At the DFT-r2SCAN level, Pb3Ti5 (No. 193) (+2.4% uniaxial strain along [0001]) shows a density of states within about 0.4 eV of the Fermi energy of 0.984 states/eV per atom, a strain-induced change in total energy of 5.890 meV atom⁻¹ and a uniaxial normal stress (compression negative) of 4.190 GPa.
According to DFT (LDA), Mn2Pd5Sb (No. 139) has a density of states within about 0.2 eV of the Fermi energy of 0.454 states/eV per atom and a maximum atom-resolved spin moment of 3.552 Bohr magnetons.
At the DFT-HSE06 level, Al6Si5 (No. 167) (+1% uniaxial strain along [0001]) shows a V/N of 19.2 Å^3/atom.
At the MS-PBEl level, Ag2GeHgSeTe3 (No. 39) (Cm order with 42% unlike pairs) (remark: doubtful: it includes the strain energy of another functional's geometry) shows a ΔE relative to the Cm ordered structure (50% unlike pairs) of 0.585 meV atom⁻¹.